When Cs2Na2TiTe4 (C222) is calculated with r2SCAN+D3(BJ)-ATM, the average high-frequency dielectric constant is 4.245 and the directionally averaged long-wavelength refractive index is 2.060.